Calculated properties

We ran rVV10 on rhombohedral ZrNa₂Cl₆ (space group R3̄, rhombohedral) and found that its elastic constant C13 is 7.44 GPa, its elastic constant C33 is 22.06 GPa, its elastic constant C44 is 6.63 GPa and its Poisson's ratio (Hill average) is 0.267.
When orthorhombic Au₂CsP (space group Cmcm, orthorhombic) is calculated with GAM, the mean electron mass is 0.26 m_e.
We ran DFT-r2SCAN on the (110) surface of LaYRhCu (space group F-43m) (12.3 Å film) and found that its work function is 2.82 eV.
When the Hg_Cu defect in tetragonal SnZnCu₂S₄ (space group I4̄2m, tetragonal) (substitution level 1/8) is calculated with SCAN (remark: doubtful: it includes the strain energy of another functional's geometry), the substitution energy is 1.54 eV.
We ran DFT-r2SCAN on the Mo_Sc defect (8-fold site) in hexagonal Sc₅Ge₃ (space group P6₃/mcm, hexagonal) (substitution level 1/20) and found that its density of states within about 0.4 eV of the Fermi level is 0.579 states/eV per atom.
When the (100) surface plane of orthorhombic GaInBSb₃ (space group Imm2, orthorhombic) (6.2 Å slab) is calculated with PET-MAD-S 1.6 (machine-learned potential), the surface energy is 0.57 J/m2.
We ran DFT-r2SCAN on the neutral Ga_As defect in orthorhombic GaIn₃P₃As (space group Amm2, orthorhombic) (periodic cell with 32 atoms) (remark: doubtful: the moment doesn't fit the electron count, so bands are partly filled on this k-mesh) and found that its net spin moment of the cell is 0.778 μB and its largest spin moment on one atom is 0.106 μB.
We ran r²SCAN+rVV10 on hexagonal Ni₂PdCo₃ (space group P6̄m2, hexagonal) and found that its density of states within about 0.2 eV of the Fermi level is 0.945 states/eV per atom, its spin polarisation near the Fermi level is -70.74 % and its largest spin moment on one atom is 2.046 μB.
When FrCsH2O2 (space group Cm) is calculated with HSE06+BSE, the refractive index at 589 nm with excitons is 1.825.
We ran r²SCAN+rVV10 on the Pd_Rh defect (site 2 of 2) in triclinic RhSi₃As₂ (space group P1, triclinic) (substitution level 1/6) (remark: doubtful: it includes the strain energy of another functional's geometry) and found that its substitution energy is 1.08 eV.
When the C_P defect in monoclinic PtCs₂P₂ (space group C2/c, monoclinic) (substitution level 1/12) is calculated with DFT-r2SCAN (remark: doubtful: it includes the strain energy of another functional's geometry), the substitution energy is 3.33 eV.
We ran r²SCAN+rVV10 on the (112̄0) surface plane of trigonal Cd₃S₂Te (space group P3m1, trigonal) (8.5 Å slab) and found that its calculated smallest direct gap is 1.795 eV.
When the neutral Ga_Y defect (next to 4 Cu, 1 Ga and 3 Zn) in rhombohedral GaZnCu₂Y₄ (space group R3̄m, rhombohedral) (periodic cell with 32 atoms) is calculated with DFT-r2SCAN, the mean outward shift of the defect site's first shell of neighbours is 0.006 Å and the largest shift of a host atom is 0.285 Å.
We ran DFT-PBEsol on the (100) surface plane of tetragonal Al₂Ga₃As₅ (space group I4̄m2, tetragonal) (8.0 Å slab) and found that its electron affinity is 4.18 eV.
We ran N12-SX on triclinic ZnRb₂P₂Se₆ (space group P1̄, triclinic) and found that its calculated widest gap near the Fermi level is 2.841 eV and its calculated gap between filled and empty levels is 2.841 eV.
We ran DFT-HSE06 on the Ti_Hf defect in hexagonal In₂Pt₄HfSc (space group P6̄m2, hexagonal) (substitution level 1/4) and found that its density of states within about 0.4 eV of the Fermi level is 0.445 states/eV per atom.